Simulation summary

K4Ba2MnSi2 (Amm2)
functional: r2SCAN
density: 2.03 g/cm³
energy above competing phases: 29 meV/atom
cohesive energy: 2.46 eV/atom
states at Fermi level: 0.48 per eV per atom

Ti2Te3I (P-3m1)
functional: r2SCAN+rVV10
largest atomic moment: 0.62 μB
magnetisation: 0.07 T
size of the spin polarisation at Fermi level: 79 %
lead of parallel spins over the best other order: 3 meV per magnetic atom

orthorhombic VCrO4 (Pnma, No. 62)
functional: r2SCAN+U
formation energy: -2.36 eV per atom

rhombohedral MoVO3 (R3c, No. 161)
functional: r2SCAN+U
theoretical band gap: 1.49 eV